First-principles data

With rev-vdW-DF2, we obtain for subsurface O (interstitial) at stepped Rh(211) (1.4 O atoms/nm², lowest-energy site 2.15–4.3 Å below the surface) (remark: this method missed its lab check on pure metals) an absorption energy (μ_O = E(H2O) − E(H2), gas-phase references, exothermic negative) of 3.30 eV and an energy with respect to surface-adsorbed O of 3.35 eV.
With LAK on r²SCAN geometries, we obtain for a Zn atom (bonded to 4 O; 1.80 Å from the defect) at an O vacancy (charge +2; the missing O was bonded to 1 In, 1 Ga and 1 Zn; nearest metals Zn at 1.8 Å, In at 2.3 Å, Ga at 2.5 Å, Ga at 3.5 Å and In at 4.0 Å) in low-density amorphous structure of InGaZnO4 at 5.24 grams per cubic centimetre (remark: such values missed their lab check; a learned potential made the glass; includes a lasting rearrangement of the glass) a ⁶⁷Zn quadrupolar coupling constant C_Q of -22.4 MHz.
Calculations on Sc on Al's site in In3AlAs4 (space group P-43m) (an ordered alloy) with HSE06 yield an only stable charge state of 0.00 e.
With harmonic transition-state theory on r²SCAN+rVV10//rev-vdW-DF2, we obtain for the reaction iPr-amd* → CH3CH(CH3)NC(CH3)NC(CH3)CH3* + H* on Al-terminated NiAl(100) (iPr-amd: N,N'-diisopropylacetamidinate) (remark: the same calculation in rev-vdW-DF2 missed its lab check on barriers) a decadic logarithm of the forward rate coefficient in s⁻¹ at 200 °C of 6.7, a decadic logarithm of the forward rate coefficient in s⁻¹ at 300 °C of 7.6, a decadic logarithm of the forward rate coefficient in s⁻¹ at 400 °C of 8.2 and a 300 °C reverse rate constant per site at unit coverages, log10(k/s⁻¹) of 5.4.
Calculations on the Sb_Si defect near the polar-face SiO2/4H-SiC interface (in 4H-SiC, 1.3 Å from C-face SiO2/4H-SiC(000-1) interface 2, site coordinated by 4 C) with r2SCAN (remark: one site in one model; includes a wider rearrangement of the stack; not converged with the cell's size; the same calculation in HSE06 missed its lab check) yield an effective electron correlation energy, U_eff, of the defect in charge state 0 of -2.58 eV.
With PBEsol on HSE06 geometries, we obtain for the point defect V_Zr in zircon (ZrSiO4) (charge -1, spin 1/2, about C1 symmetry, nucleus: Zr with 8 O at 1.98 to 2.38 Å, 2.38 Å from the atom with the most spin) (remark: this charge is never the stable one; the state is in doubt; the isotropic part lacks core polarization) an axial hyperfine parameter b of ⁹¹Zr (defined by A∥ = a + 2b) of 0.38 MHz.
Calculations on an N atom (bonded to N and C) of intact adsorbed benzotriazole on hydroxylated m-ZrO2(-111) at a bridging OH coverage of 4.5 nm⁻² (adsorbate coverage of 0.75 per nm²) with PBEsol ΔSCF on r²SCAN+rVV10 geometries (remark: not checked against measurements; at best metastable, as a reacted form is lower; a bond of the surface opens) yield a core-level N 1s binding-energy shift (relative to N bonded to N and C in gaseous benzotriazole) of -0.79 eV.
Calculations on the neutral Cl loss channel in DEA to gaseous CuCl(NH3) leaving Cu(NH3)⁻ as a loosely bound complex with ωB97M-V//ωB97X-D3(BJ) (remark: not checked against measurements) yield a 0 K thermochemical threshold energy of 4.20 eV.
With HSE06 + one-dimensional multiphonon theory, we obtain for Al on Si's site next to a vacancy of N in β-Si3N4 (space group P63/m) (on the N site with 3 Si neighbours at a mean 1.73 Å, net spin 0 μB at charge +2 and 1 μB at charge +1) (remark: one charge is never the lowest (negative U); from an extrapolated curve; other routes probably dominate; such values missed their lab check badly, and real capture can be far faster) an electron capture cross section by direct multiphonon emission at 300 K for the defect in charge state +2 of 2.7e-21 cm², an electron capture cross section by direct multiphonon emission at 150 K for the defect in charge state +2 of 1.9e-22 cm², an electron capture cross section by direct multiphonon emission at 450 K for the defect in charge state +2 of 2.9e-20 cm², a direct multiphonon electron capture coefficient at 300 K for the defect in charge state +2 of 3.8e-14 cm³/s and an activation energy of the electron capture cross-section near 300 K, charge state +2 of 0.14 eV.
With G0W0@ωB97X-D3(BJ)//ωB97X-D3(BJ), we obtain for gaseous SiFCl2Br (name: bromodichlorofluorosilane) an ionization energy of occupied level 1, counted from the highest, degenerate levels grouped of 11.7 eV, an ionization energy of occupied level 2, counted from the highest, degenerate levels grouped of 12.6 eV, an ionization energy of occupied level 3, counted from the highest, degenerate levels grouped of 13.0 eV, an ionization energy of occupied level 4, counted from the highest, degenerate levels grouped of 13.5 eV, an ionization energy of occupied level 5, counted from the highest, degenerate levels grouped of 14.4 eV and an ionization energy of occupied level 6, counted from the highest, degenerate levels grouped of 14.8 eV.
With CCSD(T)//ωB97X-D3(BJ), we obtain for the gas-phase dissociative ionization e⁻ + InMe2(dmp) → InMe(dmp)⁺ + CH3 + 2 e⁻ (dmp: 3-dimethylaminopropyl) (remark: not checked against measurements) a 0 K thermochemical threshold energy of 7.75 eV.
With rev-vdW-DF2, we obtain for O3 adsorbed on Ir(211) with a precoverage of 1.8 CH2CHCH2 nm⁻² (periodic surface cell of 1.09 square nanometres) (remark: a stray imaginary mode, so a lower structure may lie near; an adsorbed state may be short-lived; it may split as it lands) a shortest O–Ir bond length between adsorbate and surface of 1.93 Å and a max. O-O bond length (adsorbate) of 1.44 Å.
With r²SCAN molecular dynamics, we obtain for the recoil ejection of HfBr from the surface of reconstructed clean m-HfO2(001) surface, subsequently with O exchanged for 2 Br (2.8 per nm²) (HfBr given 15.04 eV along the outward surface normal as one unit, bound by 3 Hf-O and 1 Hf-Br bonds, Hf 2.47 Å beneath the top atom, 1.06 nm² cell, T = 0 K, one MD run, leaving fragment counted as the kicked atoms and any ligands that stayed on them, without those that detached) (remark: may be off, as the trajectory didn't conserve energy well) a fragment magnetic moment from atomic-sphere integration, t = 190.48 fs of 0.00 μ_B.
Calculations on HfS2 (P-3m1) with V on 4.17% of the Hf sites (6.2×10²⁰ cm⁻³) (bulk layered crystal, periodic array of neutral dopants, at the undoped r2SCAN+rVV10 lattice, no spin-orbit coupling) with r²SCAN on r²SCAN+rVV10 geometries (remark: not checked against measurements) yield a mean position of the second-lowest minority-spin-channel V-d state in the conduction band with respect to the valence-band top of 2.83 eV, a bottom of the second-lowest minority-spin V d level in the conduction band above the valence band edge of 2.68 eV, an upper edge of the second-lowest minority-spin V d level in the conduction band relative to the VBM of 3.06 eV, a filling fraction of the second-lowest V d level in the conduction band for the minority spin of 0.0 % and an on-site V weight of the 2nd-lowest minority-spin V d state in the CB of 37 %.
With r2SCAN, we obtain for an O atom (bonded to 4 In; 3.68 Å from the defect) at interstitial H (charge +1; as a hydroxyl; nearest metals In at 2.4 Å, In at 2.6 Å, In at 2.7 Å, In at 2.9 Å and In at 3.0 Å) in amorphous In2O3 (remark: not checked against measurements; a learned potential made the glass; without the cell's charged background, about 0.2 eV higher per unit of positive charge; with the core hole its sign may differ) an O 1s binding energy shift in the initial-state approximation, relative to the O mean in the pristine film of 0.17 eV and an O 1s binding energy shift without final-state effects, relative to the same atom in the absence of the defect of 0.12 eV.
Calculations on Hf(NMe2)4 adsorbed on fluorinated anatase TiO2(001), with 4.7 terminal F per nm² (coverage 0.78 per nm², reacted: split into HfC6H18N3 (on F, O and Ti) and C2H6N (on Ti), 1 Hf-N bond opened) with RPBE-D3//r²SCAN+rVV10 (remark: not checked against measurements; the real surface's reconstruction is left out; other products may be lower) yield a reactive adsorption energy from the gas (negative if exothermic) of -2.18 eV.
With r2SCAN, we obtain for indium arsenide (space group F-43m, #216) (under uniaxial compression along [111], all other stress components relaxed) a d(In–As) of the most stretched bond at compressive strain εc = 0% of 2.646 Å, a d(In–As) of the most stretched bond at compressive strain εc = 0.8% of 2.644 Å, a d(In–As) of the most stretched bond at compressive strain εc = 2% of 2.641 Å, a d(In–As) of the most stretched bond at compressive strain εc = 4% of 2.638 Å, a d(In–As) of the most stretched bond at compressive strain εc = 6% of 2.635 Å and a d(In–As) of the most stretched bond at compressive strain εc = 8% of 2.634 Å.
With r²SCAN+rVV10 on rescaled rev-vdW-DF2 geometries, we obtain for Si-terminated hexagonal MoSi2(10-11) with subsurface interstitial Cl (1.4 Cl atoms/nm², lowest-energy site within 2.15 Å below the surface) (remark: the same calculation in rev-vdW-DF2 missed its lab check on pure metals; metastable, as a structure with a displaced host atom lies over 1 eV lower) an energy of absorption per Cl atom from HCl gas, releasing ½ H2 gas (negative for exothermic uptake) of 6.71 eV and an energy with respect to surface-adsorbed Cl of 8.10 eV.
With DD-r²SCAN, we obtain for the point defect Re_Ga in monoclinic gallium(III) oxide (on Ga bonded to 4 O at 1.84 Å on average, magnetization 0 μB per cell at charge +4 and 1 μB per cell at charge +3, not the lowest-energy form at charge +3) (remark: one vibration describes it poorly; such barriers missed their lab check, and real ones can be far lower) an Eb (Marcus), electron capture, q = +4 of 1.04 eV.
With LAK on r²SCAN geometries, we obtain for a Ga atom (bonded to 4 O at 1.84 to 1.87 Å) in amorphous Ga-Zn oxide (Ga:Zn = 2:1) (defect-free, quenched sample 7) (remark: such values missed their lab check; a learned potential made the glass) a ⁷¹Ga NMR quadrupolar coupling parameter C_Q of -15.3 MHz.
With PBEsol (partly with r²SCAN force constants) + T-matrix and Boltzmann transport, we obtain for the point defect Fe_i in wurtzite indium nitride (1 × 10^20 defects per cm^3, each with charge +2 and 4 unpaired electrons, no scattering by free carriers, mean over crystal directions) (remark: the same calculation in r2SCAN missed its lab check on dopants that give free carriers; the defect's scattering is probably a little low; leaves out scattering by the defect's spin or reorientation; the host's gap nearly or wholly closes in this functional) a κL (300 K, massless defect, IFC perturbation only) of 52.9 W m-1 K-1.
Calculations on gaseous Ru(NHSi(OSiH3)3)Cp(CO)2 with ωB97X-D3(BJ) yield a magnitude of the dipole moment of 4.63 D.
With PBEsol ΔSCF on r²SCAN+rVV10 geometries, we obtain for a surface Zn atom (bonded to 4 O, and to O of the adsorbate; 1.1 Å below the adsorbate-free surface's top heavy atom; one of 4 alike) beside reacted HCOOH (split into OH (on Zn) and CHO (on O and Zn)) on hydroxylated (0001) surface of wurtzite ZnO with 5.6 bridging OH groups per nm² (adsorbate coverage of 0.92 per nm²) (remark: the slab has an unscreened polarization field; the slab's own field lowers the top's lines by roughly 0.2 eV against the substrate's; its calibration, in a metal, may not carry over; other products may be lower) a binding energy Eb of the zinc 2p3/2 level with respect to the vacuum level of the surface without adsorbates (calibrated to one measured line) of 1024.15 eV.
Calculations on the point defect Ag_Bi in alpha-bismuth telluride with r²SCAN+rVV10 with HSE06 band edges (remark: spin-orbit coupling matters here, and is left out; less sure for a partly filled d or f shell; this method missed its lab check) yield a (2−/1−) level relative to the valence band maximum of 0.05 eV and a (2−/1−) level's depth below the conduction band minimum of 0.79 eV.